orthorhombic ordered Mg₀.₅Hg₀.₅S(010) surface (space group Pna2₁), slab thickness = 4.1 Å by r²SCAN -> electron affinity 3.7 eV
orthorhombic Tl₂Cu₂GeTe₄(110) surface (space group Fmm2), slab thickness = 4.1 Å by GGA-PBEsol -> electron affinity 4.5 eV
orthorhombic YMoN₃(010) surface (space group Ama2), slab thickness = 14.4 Å by r2SCAN+SOC -> electron affinity 3.4 eV
monoclinic ordered Cs₀.₂Rb₀.₈F(010) surface (space group C2/m), slab thickness = 8.0 Å by GGA-PBEsol -> electron affinity 0.8 eV